Calculated properties

Q: What does harmonic transition-state theory on r2SCAN+rVV10//rev-vdW-DF2 give for the reaction Ti(C6H6)2* → Ti(cyclo[CCHCHCHCHCH])(C6H6)* + H* on Si-terminated C54-TiSi2(111) precovered with 1.7 C6H6 per nm² (1.82 nm² cell) (remark: the same calculation in rev-vdW-DF2 missed its lab check on clean surfaces' barriers; the barrier may be too low, as DFT didn't follow the whole path; may be too fast, as any rise to the separated fragments isn't counted)?
A: The log10 k_f(200 °C) in s⁻¹ is 7.3, the log10 k_f(300 °C) in s⁻¹ is 8.1 and the log10 k_f(400 °C) in s⁻¹ is 8.7.

Q: What does r2SCAN molecular dynamics give for one impact of a neutral 5 eV F atom on (100)-oriented silicon with 13.5 × 10¹⁴ fluorine atoms/cm² added to its bare p(2×2) asymmetric-dimer surface (incident along the normal, aimed at a point 0.1 Å from the highest Si atom, on a line that passes 1.30 Å from F 0.8 Å above the top and 1.50 Å from F 0.6 Å above the top, slab at 0 K, depths below the host's highest atom, negative above it) (remark: the total energy wasn't well conserved; one trajectory, not a mean)?
A: The projectile kinetic energy at 58.6 fs is 0.86 eV, the projectile kinetic energy at 84.7 fs is 0.58 eV, the projectile kinetic energy at 108.1 fs is 1.21 eV, the projectile kinetic energy at 142 fs is 1.33 eV, the projectile kinetic energy at 198.2 fs is 0.58 eV and the projectile kinetic energy at 223.9 fs is 0.34 eV.